DFT results

| formula | method | remark | result |
|---|---|---|---|
| Y2In/AlAs(001) metal-semiconductor junction | r²SCAN with HSE06 band edges | this method failed its lab check | electron barrier 0.48 eV; hole barrier 1.52 eV |
| P4/mbm Hf3Si2(100) on Fm-3m SrO(100) | r²SCAN+rVV10 with HSE06 band edges | this method failed a lab check: a barrier's change between two metals on one substrate | electron barrier 1.10 eV; hole barrier 3.67 eV |
| Ge–SiGe (78.125% Ge) heterointerface on Si0.75Ge0.25(110) | HSE06 with spin–orbit coupling | - | electron barrier from the first layer into the second -0.040 eV; hole barrier from the first layer into the second 0.239 eV; computed first layer's gap 0.432 eV; computed second layer's gap 0.631 eV |
| Ti(0001)/fluorite-type ThO2(110) stack | r²SCAN+rVV10 with HSE06 band edges | - | electron barrier 1.33 eV |